First-principles data

Q: What does DFT (PBEsol) give for HfRuNiSi2 in I-4m2?
A: The lowest optical-branch frequency at the BZ center (negative for an imaginary mode) is 116.0 cm^-1.

Task: estimate the PET-OMat-S (machine-learned potential) result for TiRu2Pt2Al3 in P4mm, #99.
Answer: lowest optical-branch frequency at the BZ center (negative for an imaginary mode) 67.61 cm^-1